Computed values

formula	symmetry	case	method	result
ZrPb2	Cmcm	-	DFT (PBEsol)	density of states N(E) averaged over approximately EF ± 0.2 eV 0.377 states/eV per atom; polycrystalline shear modulus in the Voigt-Reuss-Hill approximation 35.23 GPa; VRH-averaged elastic modulus E 92.28 GPa; Poisson's ratio from the Hill-averaged bulk and shear moduli 0.310; polycrystalline longitudinal elastic wave velocity vl 3.354 km/s; polycrystalline transverse sound velocity 1.761 km/s
MgSn2Se2Te	P3m1	-	r2SCAN meta-GGA	density of states N(E) averaged over approximately EF ± 0.2 eV 0.014 states/eV per atom
Cu5In	C2/m	(001) biaxial strain, ε = -1.5%	HSE06 hybrid DFT	density of states N(E) averaged over approximately EF ± 0.2 eV 0.242 states/eV per atom; E(ε) − E(0) 4.026 meV/atom; mean in-plane stress σ∥ (positive = tensile) -3.318 GPa
Cu4ScZn	F-43m	-	OFR2	density of states N(E) averaged over approximately EF ± 0.2 eV 0.497 states/eV per atom